First-principles data

In4P3Sb [R3m, rhombohedral], neutral antimony vacancy (V_{Sb}), 32-atom supercell, referenced to the pure elements
functional: SevenNet-l3i5 (machine-learned potential)
defect formation enthalpy ΔH_f: 0.94 eV

Si11C [P-4m2, tetragonal], neutral carbon vacancy (V_{C}), 48-atom supercell, Si-rich conditions
functional: rev-vdW-DF2
remark: doubtful: it includes the strain energy of another functional's geometry
defect formation enthalpy ΔH_f: 2.03 eV

HfZr4C5 [I4/mmm], neutral C vacancy (next to 4 Hf and 2 Zr), 50-atom cell, from the pure elements
functional: DFT (r2SCAN)
defect formation enthalpy ΔH_f: 1.37 eV

LiTiIrSi [F-43m, cubic], neutral lithium vacancy (V_{Li}), 64-atom supercell, referenced to the pure elements
functional: DFT (r2SCAN)
defect formation enthalpy ΔH_f: 1.03 eV

TaMnRuGa [F-43m, cubic], neutral manganese vacancy (V_{Mn}), 32-atom supercell, referenced to the pure elements
functional: MACE-MPA-0 (machine-learned potential)
defect formation enthalpy ΔH_f: 1.21 eV

Ir7Rh [Fm-3m], neutral Rh vacancy, 32-atom cell, Rh-rich
functional: r2SCAN+SOC
remark: doubtful
defect formation enthalpy ΔH_f: 1.73 eV

Pd2AuZn3 [P4/mmm], neutral Au-on-Pd antisite, 24-atom cell, from the pure elements
functional: hybrid DFT (HSE06)
remark: doubtful: it includes the strain energy of another functional's geometry
defect formation enthalpy ΔH_f: 1.04 eV

NbMo3S4Se4 [P-6m2, hexagonal], neutral selenium vacancy (V_{Se}) (next to 3 Mo), 36-atom supercell, referenced to the pure elements
functional: DFT (r2SCAN)
remark: doubtful: it includes the strain energy of another functional's geometry
defect formation enthalpy ΔH_f: 2.90 eV

CrGaAl2 [I4/mmm, tetragonal], neutral gallium antisite on the chromium site (Ga_{Cr}), 32-atom supercell, referenced to the pure elements
functional: DFT (r2SCAN)
defect formation enthalpy ΔH_f: 1.95 eV

Sn12GeSiO16 [P3m1, trigonal], neutral oxygen vacancy (V_{O}) (site 6 of 8), 30-atom supercell, referenced to the pure elements
functional: hybrid DFT (HSE06)
remark: doubtful: it includes the strain energy of another functional's geometry
defect formation enthalpy ΔH_f: 3.64 eV

Mg14CuAl [P-6m2, hexagonal], neutral aluminum self-interstitial (Al_{i}), 48-atom supercell, referenced to the pure elements
functional: AM05
remark: doubtful: it includes the strain energy of another functional's geometry
defect formation enthalpy ΔH_f: 0.40 eV

GeSi11 [P31m], neutral Si vacancy (site 5 of 5), 36-atom cell, Si-rich
functional: LAK
remark: doubtful: it includes the strain energy of another functional's geometry
defect formation enthalpy ΔH_f: 4.03 eV

Sc8C5 [C2/m], neutral C vacancy (site 1 of 3), 26-atom cell, Sc-rich
functional: PET-OMat-S (machine-learned potential)
defect formation enthalpy ΔH_f: -0.76 eV

GaAl3As2Sb2 [R3m, rhombohedral], neutral gallium antisite on the antimony site (Ga_{Sb}) (next to 3 Al and 1 Ga), 32-atom supercell, referenced to the pure elements
functional: hybrid DFT (HSE06)
remark: doubtful: it includes the strain energy of another functional's geometry
defect formation enthalpy ΔH_f: 2.02 eV

SrRh2P2 [I4/mmm, tetragonal], neutral strontium vacancy (V_{Sr}), 25-atom supercell, referenced to the pure elements
functional: SevenNet-l3i5 (machine-learned potential)
defect formation enthalpy ΔH_f: 2.01 eV

MgBeZn2O4 [I-42m, tetragonal], neutral beryllium antisite on the zinc site (Be_{Zn}), 40-atom supercell, referenced to the pure elements
functional: rMS-RPBEl
remark: doubtful: it includes the strain energy of another functional's geometry
defect formation enthalpy ΔH_f: -2.56 eV

Sc3Rh4Ga [R-3m, rhombohedral], neutral scandium vacancy (V_{Sc}) (8-fold site), 32-atom supercell, referenced to the pure elements
functional: DFT (PBEsol)
defect formation enthalpy ΔH_f: 3.63 eV

Al3P2As [Pm, monoclinic], neutral lithium in an interstitial position (Li_{i}), 48-atom supercell, referenced to the pure elements
functional: MACE-MPA-0 (machine-learned potential)
defect formation enthalpy ΔH_f: -0.17 eV

Ag3GaBi3S8 [R-3m, rhombohedral], neutral oxygen in an interstitial position (O_{i}), 30-atom supercell, referenced to the pure elements
functional: MACE-MPA-0 (machine-learned potential)
defect formation enthalpy ΔH_f: -1.16 eV

Al5P2Sb3 [R3m, rhombohedral], neutral phosphorus vacancy (V_{P}) (site 1 of 2), 70-atom supercell, referenced to the pure elements
functional: DFT (PBEsol)
remark: doubtful
defect formation enthalpy ΔH_f: 3.21 eV

Mg2IrAl3 [R-3m], neutral Ir vacancy, 24-atom cell, from the pure elements
functional: DFT (r2SCAN)
defect formation enthalpy ΔH_f: 2.66 eV

VMoIr6 [P-6m2, hexagonal], neutral iridium vacancy (Vac_{Ir}) (site 1 of 2), 24-atom supercell, referenced to the pure elements
functional: DFT (PBEsol)
defect formation enthalpy ΔH_f: 2.99 eV

Cs2Mn3Se4 [Ibam], neutral Mn interstitial, 36-atom cell, from the pure elements
functional: TM
remark: not the ground state; doubtful: it includes the strain energy of another functional's geometry
defect formation enthalpy ΔH_f: 1.11 eV

WMo3Se6Te2 [Pm, monoclinic], neutral tungsten antisite on the tellurium site (W_{Te}) (next to 2 Mo and 1 W), 24-atom supercell, referenced to the pure elements
functional: BEEF-vdW
remark: doubtful: it includes the strain energy of another functional's geometry
defect formation enthalpy ΔH_f: 4.61 eV